Calculated properties

Cd5S4Se in R-3m, (11-20) surface, 7.7 Å film
functional: vdW-DF
electron affinity: 4.8 eV

MgZn3Se3Te in P3m1, (11-20) surface, 4.1 Å film
functional: HSE06 hybrid DFT
electron affinity: 2.9 eV

Ge3S2I2 in #12, sheet, 1 layer thick
functional: r2SCAN meta-GGA
electron affinity: 4.0 eV

CoTeI in C2/m, sheet, 2 layers
functional: HSEsol
electron affinity: 4.1 eV

PH4I in #129, sheet, layer count 3
functional: r2SCAN+D3(BJ)
electron affinity: 3.4 eV

LiCrSe2 in #164, (10-10) surface plane, 9.5 Å thick film
functional: r2SCAN+rVV10
electron affinity: 5.3 eV

KScSe2, (11-20) film, ca. 14 Å thick, in the ordered crystal's own setting, outermost K sites occupied by Cs
functional: HSE12
electron affinity: 1.5 eV

Ag2HgSnS3Te in #8, (010) surface plane, 4.1 Å thick film
functional: HSE06 hybrid DFT
electron affinity: 4.6 eV